[HSE06] ordered Ag2Zn0.5Cd0.5AlTe4 (C2) (remark: doubtful: it includes the strain energy of another functional's geometry): Ag2ZnAlTe4–Ag2CdAlTe4 mixing energy (I-4 endmembers as reference) = 1.042 meV per atom